r²SCAN gives Ti<sub>2</sub>MoNi (No. 225) a DOS within ~0.4 eV of E<sub>F</sub> of 0.610 states/eV per atom.
r²SCAN predicts that Sn4Si2Ge5N (Cm) (close pair) has a DOS within ~0.4 eV of E<sub>F</sub> of 0.137 states/eV per atom.
HSE06 gives Sn<sub>In</sub> (site 1 of 2) in YZnIn<sub>6</sub> (No. 123) (1 in every 24 substituted) a DOS within ~0.4 eV of E<sub>F</sub> of 0.418 states/eV per atom.
BEEF-vdW predicts that H<sub>i</sub><sup>0</sup> in Y<sub>2</sub>Fe<sub>3</sub>Al (No. 194) (36 atoms per supercell) has a DOS within ~0.4 eV of E<sub>F</sub> of 0.922 states/eV per atom, a spin polarization near the Fermi level of -31.87 %, a total spin magnetic moment of the cell of 23.48 μB and a maximum local spin moment of 1.703 μB.
PBEsol gives V3GaN (Cmcm) a DOS within ~0.4 eV of E<sub>F</sub> of 0.770 states/eV per atom.
r²SCAN predicts that HfRh<sub>4</sub>Zn<sub>2</sub>Al (No. 123) has a DOS within ~0.4 eV of E<sub>F</sub> of 0.234 states/eV per atom.
optB88-vdW gives PtCoO<sub>2</sub> delafossite a DOS within ~0.4 eV of E<sub>F</sub> of 0.260 states/eV per atom.
EV93 predicts that Sr<sub>3</sub>AuSn<sub>3</sub> (No. 2) has a DOS within ~0.4 eV of E<sub>F</sub> of 0.312 states/eV per atom.
PBEsol predicts that V<sub>N</sub><sup>0</sup> (next to 6 Cr) in Mo<sub>3</sub>Cr<sub>2</sub>N<sub>5</sub> (No. 187) (40 atoms per supercell) has a DOS within ~0.4 eV of E<sub>F</sub> of 0.578 states/eV per atom.
optB88-vdW predicts that Au<sub>Pd</sub> in SrPd<sub>4</sub>Al<sub>8</sub> (No. 12) (1 in every 8 substituted) has a DOS within ~0.4 eV of E<sub>F</sub> of 0.272 states/eV per atom.
r²SCAN predicts that Sn<sub>Bi</sub> in Pt<sub>2</sub>BiSe<sub>3</sub> (No. 166) (1 in every 4 substituted) has a DOS within ~0.4 eV of E<sub>F</sub> of 0.412 states/eV per atom.
SCAN+rVV10 predicts that Cr<sub>2</sub>MoCo<sub>5</sub> (No. 65) has a DOS within ~0.4 eV of E<sub>F</sub> of 1.182 states/eV per atom.